## BaB$_{2}$S$_{4}$ (Cc)
GW (G0W0 from r2SCAN) results
theoretical band gap: 4.39 eV